r²SCAN-D4//ωB97X-D3(BJ) gives gaseous RuI4 (name: ruthenium tetraiodide) (remark: not checked against measurements; a ground state's spin is unsure) an adiabatic electron affinity (AEA) of 3.59 eV.

optB88-vdW//rev-vdW-DF2 predicts that the reaction MoCp2* → Mo(Cp)* + (Cp)* on Si-terminated Mo3Si(110) (remark: the same calculation in rev-vdW-DF2 missed its lab check) has an energy barrier for the surface reaction from the adsorbed initial state of 0.08 eV.

vdW-DF2 predicts that iPrOH adsorbed on Ru(0001), with a full layer of H in fcc hollows (coverage 0.99 × 10¹⁴ cm⁻², molecular state) (remark: not checked against measurements) has an adsorption energy E_ads (negative = exothermic) of -0.33 eV.

HSE06 ΔSCF on r²SCAN geometries predicts that a F interstitial adjacent to a H interstitial in diamond-cubic germanium in Fd-3m, #227 (at the measured lattice, charge 0, atom: Ge with 1 H at 1.82 Å, 1 F at 1.90 Å and 3 Ge at 2.44 to 2.45 Å, 1.8 Å from the defect) (remark: such values missed their lab check; one k-point can split like atoms by about 0.3 eV) has a Ge 2p core-level binding energy shift from the defect-free crystal of 0.45 eV.

DFT (PBEsol) gives the band of the antisymmetric C-H stretch of CH3 bonded to N (the highest in wavenumber of 3 such; one mode per cell) at the reacting site after the step N-H* + HfCp(NMe2)3 → N-Hf(C5H5)(NMe2)2* + HNMe2 on β-Si3N4(0001) with 6.0 NH2 and 6.0 NH per nm² (1.5 nm² cell) (remark: the product may have lower forms) a mean bond length ⟨r⟩ of the stretching bonds of 1.102 Å.

DFT (PBEsol) gives the band of the bend of SiH bonded to three Si (2 modes per cell) at the reacting site before the step Si-H* + HfCl4 → Si-HfCl3* + HCl on Si(110) with a full monolayer of H in on-top sites (supercell cross-section 1.3 nm²) a mean harmonic wavenumber weighted by IR intensity of 591 cm⁻¹.

PBEsol on r²SCAN+rVV10 geometries gives a (100)-oriented TiO2/SiO2 superlattice in the rutile structure (alternating 1 and 3 cation planes, zero stress, space group P2/m, ideal rutile axes) (remark: not checked against measurements) a mean Born dynamical charge of oxygen in the a direction of -2.12 e, an avg. O Born effective charge (BEC, bb component) of -2.12 e and a mean Born effective charge Z*cc of O of -2.50 e.

DLPNO-CCSD(T)/CBS//B3LYP-D4 plus ωB97M-V/SMD solvation predicts that the aqueous cleavage of the Si-N bond of Si(NH2)2-NH in the ring Si(NH2)2NH(SiH2NH) (a cluster model of silicon nitride) by water (associative reaction in pure water with 3 more waters included explicitly) (remark: this method missed its lab check; ωB97M-V's Si-N barriers are far below those from measured etch rates) has a ΔG‡ at 25 °C (maximum rise in G from the reactants or any prior minimum) of 83.3 kJ/mol and a log10 of the Eyring rate constant per bond (s⁻¹) in pure water at 25 °C of -1.8.

r2SCAN meta-GGA gives Cl substituting for Cu at the (112)[1-10] symmetric tilt grain boundary in θ-CuAl2 (substituting for Cu 0.7 Å from the boundary plane, one solute atom per 0.83 nm²) (remark: not checked against measurements; the solute relaxes over 1 Å off that site) a segregation energy relative to a substitutional site in bulk CuAl2 (negative = favorable segregation) of -0.81 eV.

r2SCAN meta-GGA predicts that an In atom (bonded to 5 O; 3.79 Å from the defect) at interstitial H (charge -1; as H on metal; nearest metals Ga at 1.6 Å, In at 2.6 Å, Zn at 2.7 Å, In at 3.4 Å and Ga at 3.6 Å) in reduced-density amorphous InGaZnO4 (ρ = 4.75 g cm⁻³) (remark: such values missed their lab check, which had only other elements; a learned potential made the glass; usually not the lowest form at this charge) has a ¹¹⁵In quadrupolar coupling constant C_Q of 320 MHz and a quadrupolar asymmetry of 0.71.

a collision-limit estimate on PBE0-D3(BJ) gives the gas-phase reaction InMe3(OMe2) → InMe3 + Me2O (remark: not checked against measurements) a log10 of the upper-bound first-order rate constant (s⁻¹) in the high-pressure limit at 200 °C of 12.6.

HSE06 at r²SCAN's lattice predicts that N on C's site next to interstitial O in 4H-SiC in P63mc (4H polytype, charge -1, Cs symmetry, local vibrational mode: the highest of 2 found about its light atoms) (remark: further local modes may be missing) has a harmonic wavenumber of 1041 cm⁻¹.